DFT results

r²SCAN gives Au₄Cu₂Pd [P4/mmm] (remark: doubtful) an enthalpy of mixing ΔH_mix from the P4/mmm end members PdAu₆ and PdCu₆ of -62.81 meV atom⁻¹.